| Crystal | Symmetry | Case | observed | Method | Remark | Result |
|---|---|---|---|---|---|---|
| HoTa3O9 | P21/m | - | - | r²SCANh | - | mean atomic volume 12.2 A^3/atom |
| cubic Rh₂MnAl | Fm3̄m | - | - | r2SCAN meta-GGA | - | shear modulus G 94 GPa; E-modulus 243 GPa |
| tetragonal Ag₂HgGeSe₄ | I4̄2m | temperature: 600 | - | Boltzmann equation in the hybrid HSE06 | - | HSE06 mean relative line width of the phonon modes at 600 K from the Peierls-Boltzmann equation 20.53 % |
| spinel manganese ferrite | - | - | ordered moment = 4.6 μB (spinel, powder, for Mn, 4.2 K, mean over tetrahedral A site, about 81% Mn, rest Fe, neutron diffraction), saturation magnetisation = 0.515 T (spinel, 290 K) | r²SCAN+U | - | maximum magnetic moment on an individual atom 3.99 Bohr magnetons; magnetisation μ0M 0.75 T; energy of the lowest non-ferromagnetic order relative to the ferromagnetic state -170 meV per magnetic atom |
| tetragonal CuAl₃Sb₂Te₂ | P4̄m2 | temperature: 300, grain: 20, mass of: Sb, mass: 74.9 | - | Boltzmann equation in the hybrid HSE06, with Sb's mass set to 74.9 | - | relative coherence contribution to the lattice thermal conductivity at room temperature (BTE, HSE06, mass of one element modified) 0.47 %; four-phonon scattering fraction for heat-carrying phonons at room temperature (BTE, HSE06, one element's mass changed) 16.4 %; 50% heat accumulation mean free path Λ50 at room temperature from the Boltzmann transport equation (HSE06, mass substitution on one element) 118.8 nm; a-axis phonon thermal conductivity κph at room temperature from HSE06 Boltzmann transport with one element's mass artificially changed 14.01 W/mK; lattice thermal conductivity along the b axis at room temperature from the Boltzmann transport equation in HSE06 with the atomic mass of one element changed 14.01 W/mK; κph parallel to c at room temperature from the Peierls–Boltzmann equation at the HSE06 level, with one element assigned a different mass 6.97 W/mK |
| cubic BaSrSmSbO₆(111) surface | F4̄3m | - | - | r2SCAN meta-GGA | perhaps lowered by a distortion | γ_surf 1.49 J/m² |
| orthorhombic Ga₅As₃Se₃ | Pmm2 | - | - | r²SCAN+rVV10 | - | mean atomic volume 23.6 A^3/atom |
| rhombohedral Nb₈Fe | R3̄ | - | - | r²SCAN+rVV10 | - | total magnetic moment per atom 0.00 Bohr magnetons per atom |